Calculated properties

At the r2SCAN level, Li5V3Te7O30 (space group P1) shows a cell volume per atom of 12.4 Å³ per atom.